First-principles data

[DFT (r2SCAN)] ordered Sn0.5Ge0.25Si0.25 in I-42d, hydrogen interstitial defect (H_i) (remark: may include the filling of a band): H binding energy (one added atom) = -1.31 eV
[hybrid DFT (HSE06)] Zr3SiO8 in I-42m: min[E_CB2(k) − E_CB1(k)] for k near the CBM (HSE06, up to 5 eV) = 0.00 eV